Simulation summary

Heusler InTiCu<sub>2</sub> / HSE / calculated band gap: 0.00 eV
SnPbVTi<sub>2</sub>C<sub>2</sub> (P3m1), (0001) slab / r²SCAN / E<sub>surf</sub>: 0.20 J/m^2
AgLaOSe (P4/nmm), (102) slab / r²SCAN / E<sub>vac</sub> − E<sub>VBM</sub>: 4.25 eV
Cu<sub>31</sub>YCa<sub>16</sub>O<sub>64</sub> (P-1) / Slack's formula on r2SCAN+U's elastic constants / Slack-model lattice thermal conductivity κ<sub>L</sub> at 300 K: 1.3 W/(m·K)
Be<sub>4</sub>Zn<sub>3</sub>CdSe<sub>8</sub> (P-42m), carriers: holes / HSE06 with spin-orbit coupling where it matters, at 300 K / HSE06 density-of-states hole mass m<sub>dh</sub>: 0.45 m0
Mg2CdAs2 (Pcca), no spin / r²SCAN / calculated density: 4.25 g cm⁻³ / crystal binding energy relative to isolated atoms: 2.62 eV atom⁻¹
Mn<sub>2</sub>K<sub>3</sub>H<sub>2</sub>F<sub>5</sub> (Immm) / r2SCAN+rVV10 / average electron effective mass: 5.50 m0
Al<sub>22</sub>Mg<sub>7</sub>O<sub>40</sub> (C2) / r²SCAN / B<sub>0</sub>: 194 GPa
HgMg<sub>2</sub>F<sub>6</sub> (P4<sub>2</sub>/mnm), (110) slab / r²SCAN / adsorption energy of CO calculated with this run's functional: -0.44 eV
AgBa<sub>2</sub>P (R-3m) / r²SCAN / net magnetic moment μ: 0.00 Bohr magnetons per atom
SrBi2O6 (P-31m) / an optimally tuned hybrid with spin-orbit coupling / calculated band gap: 3.33 eV [experiment: optical gap 1.93 eV (diffuse reflectance)]
Sb2O3 (P21/c), no spin / r2SCAN+rVV10 / ΔE<sub>f</sub>: -1.42 eV atom⁻¹ [experiment: Sb2O3 (cubic, Fd-3m): formation enthalpy -708.8 kJ/mol (298 K)]
Sn<sub>7</sub>Pd<sub>9</sub>Hf<sub>8</sub> (F-43m) / r²SCAN / ΔE<sub>f</sub>: -0.68 eV atom⁻¹
TaTe<sub>4</sub> (P4/mcc) / r2SCAN+rVV10 / ΔE<sub>f</sub>: -0.28 eV atom⁻¹
Zr<sub>3</sub>O (P6<sub>2</sub>22) / revTPSS / net magnetic moment μ: 0.00 Bohr magnetons per atom
SnTa<sub>3</sub>C<sub>2</sub>S<sub>2</sub> (R-3m) / r²SCAN / V/N: 15.6 Å^3/atom
K2Sc6Se6S3 (P63/mcm), (0001) surface / r²SCAN / work function φ: 0.54 eV
Nb<sub>2</sub>NaO<sub>4</sub> (Pmmn) / r²SCAN / B<sub>0</sub>: 103 GPa
Mg<sub>8</sub>Si<sub>7</sub>PoF<sub>48</sub> (R-3) / r²SCAN / V/N: 11.6 Å^3/atom
Sn<sub>4</sub>LiSe<sub>8</sub> (F-43m), (311) slab / r²SCAN / E<sub>surf</sub>: 0.23 J/m^2
NaBiMo2O8 (I-4) / G0W0 with spin-orbit coupling / calculated band gap: 3.81 eV
SnLa<sub>3</sub>N (Cmcm) / r²SCAN (remark: the magnetic order is undecided) / maximum on-site magnetic moment: 0.10 μB / magnetic polarization J: 0.08 T / magnitude of the spin polarisation of the Fermi-level density of states: 2 %
Al<sub>4</sub>In (R-3m) / r²SCAN / net magnetic moment μ: 0.00 Bohr magnetons per atom
TaGaZn<sub>2</sub>N<sub>4</sub> (Pbca) / HSE / calculated band gap: 3.43 eV
Ba3Cu2Ge2 (Immm) / r2SCAN+rVV10 / net magnetic moment μ: 0.00 Bohr magnetons per atom
Cu<sub>3</sub>La<sub>2</sub>O<sub>6</sub> (Cmmm) / r2SCAN+U+rVV10 / ΔE<sub>f</sub>: -2.05 eV atom⁻¹
Al<sub>2</sub>CuLiS<sub>4</sub> (Cmc2<sub>1</sub>) / r²SCAN / net magnetic moment μ: 0.00 Bohr magnetons per atom
W<sub>2</sub>BiSe<sub>3</sub>SBr<sub>2</sub>Cl (P-1), As atom occupying a Se lattice site (As<sub>Se</sub>) / the study of a defect (r2SCAN+rVV10, against HSE06's band edges) / defect formation energy for a midgap Fermi level, minimized over the allowed atomic chemical potentials: 0.31 eV
Al<sub>8</sub>Ga<sub>7</sub>SbAs<sub>16</sub> (R3m) / r2SCANh / V/N: 23.3 Å^3/atom
Au<sub>5</sub>Ta<sub>6</sub>C<sub>4</sub> (P6<sub>3</sub>/mmc), (0001) slab / r²SCAN / r2SCAN molecular adsorption energy of H<sub>2</sub>O: -0.33 eV
GaIn<sub>4</sub>As<sub>5</sub> (I-4) / HSEsol / ΔE<sub>f</sub>: -0.36 eV atom⁻¹
Al<sub>4</sub>ZnBaSi<sub>2</sub> (R-3m) / r²SCAN / net magnetic moment μ: 0.00 Bohr magnetons per atom